Simulation summary

crystal; system; functional; remark; E_act vs. separately adsorbed reactants [eV]
surface reaction Rh(CH2CHCH2)(CO)2(ads) + H(ads) → Rh(CO)2(ads) + CH3CHCH2(ads) on Rh(100); -; r²SCAN+rVV10//rev-vdW-DF2; "the same calculation in rev-vdW-DF2 missed its lab check; the saddle is only one stage's, and another may be higher; DFT didn't follow the whole path"; 0.91
reaction MoHCp(CO)3* + H* → MoH(CO)3* + CpH* on Mo(110) precovered with 11.4 H per nm²; slab cell with a surface area of 1.75 nm²; RPBE//rev-vdW-DF2; "it may split as it lands; the barrier may be far too high, as the path may not begin at the reactant's lowest pose; the path's real top is probably higher; only an estimate, as no saddle converged"; 3.74